a-Sn–In–Ga–O (16.2 at.% Sn, 14.3 at.% In, 6.2 at.% Ga and 63.2 at.% O) by r2SCAN+rVV10 (remark: a learned potential made the glass) → Cahill–Pohl κ_min at 300 K 0.94 W/m·K, κ_min (Cahill-Pohl, high-T limit) 1.1 W/m·K, longitudinal wave velocity 5.13 km/s, shear sound velocity 2.65 km/s
amorphous Si82La12Al6 oxynitride with 48% N by r2SCAN+rVV10 (remark: a learned potential made the glass) → Cahill–Pohl κ_min at 300 K 1.3 W/m·K, κ_min (Cahill-Pohl, high-T limit) 1.6 W/m·K, longitudinal wave velocity 7.21 km/s, shear sound velocity 4.12 km/s
a-Al–Sr–Si–O (24.6 at.% Al, 12.9 at.% Sr, 4.2 at.% Si and 58.2 at.% O) by r2SCAN+rVV10 (remark: a learned potential made the glass) → Cahill–Pohl κ_min at 300 K 1.0 W/m·K, κ_min (Cahill-Pohl, high-T limit) 1.2 W/m·K, longitudinal wave velocity 5.81 km/s, shear sound velocity 3.12 km/s
a-Hf–Si–Y–O (27.6 at.% Hf, 4.4 at.% Si, 1.7 at.% Y and 66.4 at.% O) by r2SCAN+rVV10 (remark: a learned potential made the glass) → Cahill–Pohl κ_min at 300 K 0.91 W/m·K, κ_min (Cahill-Pohl, high-T limit) 1.0 W/m·K, longitudinal wave velocity 4.71 km/s, shear sound velocity 2.49 km/s